DFT results

[derived from a search for surface states (r2SCAN)] ZnAl₂GeN₄ (#31) (remark: may differ on a face or cut of like energy): fraction of the bulk semilocal band gap retained at the surface = 48 %